Computed values

Formula, System, Functional, Remark, Result
"Si(111), with one H on each top Si atom", "etch step (*Si)3SiH + H2O2(g) → (*Si)3Si(OH) + H2O(g) (H2O2 replacing H), 1.15 nm² cell", HSE06-D3(BJ)//r2SCAN+rVV10, not checked against measurements, reaction energy from the separated reactants to the separated products -4.21 eV
the reaction cyclo[C(CH(CH3)2)CHCHC(CH3)(O)CHCH]* → cymene* + O* on Ru(10-15), cymene: p-cymene, optB88-vdW//rev-vdW-DF2, not checked against measurements, reaction energy with each species adsorbed separately -1.38 eV